DFT results

reaction Al(acac)(CH3)2* → Al(CH3)2* + acac* on Al-terminated θ-CuAl2(001), acac: acetylacetonate
functional: harmonic transition-state theory on r2SCAN+rVV10//rev-vdW-DF2
remark: the same calculation in rev-vdW-DF2 missed its lab check on barriers; the surface itself rearranges
log10(k$_{rev}$/s⁻¹) at 300 °C, per site at unit coverages: 9.0

the reaction SiI2* → SiI* + I* on Ni/Si-terminated NiSi(111)
functional: harmonic transition-state theory on RPBE//rev-vdW-DF2
remark: the saddle has no imaginary mode on a rigid slab; the surface itself rearranges; the barrier may be too low, as DFT didn't follow the whole path
log10(k$_{rev}$/s⁻¹) at 300 °C, per site at unit coverages: 3.9
log10 of the reactive sticking coefficient at 300 °C: 0.0

the reaction SiI2* → SiI* + I* on Si-terminated tetragonal MoSi2(112)
functional: harmonic transition-state theory on RPBE//rev-vdW-DF2
remark: the surface itself rearranges
log10(k$_{rev}$/s⁻¹) at 300 °C, per site at unit coverages: 7.3

elementary step H$_{2}$O(ads) + Cl(ads) → HCl(ads) + OH(ads) on the Si-terminated (111) surface of CoSi$_{2}$
functional: harmonic transition-state theory on r2SCAN+rVV10//rev-vdW-DF2
remark: the same calculation in rev-vdW-DF2 missed its lab check on barriers; no saddle was found on the path
log10(k$_{rev}$/s⁻¹) at 300 °C, per site at unit coverages: 13.1